Computed values

At the r2SCAN+rVV10 level, the Pt8Cu7In3(331) surface (space group Cmmm, orthorhombic) shows an E_surf of 1.72 J/m2. According to r²SCAN, Ti8O15 (space group C2/m, monoclinic) has a K_0 of 90 GPa.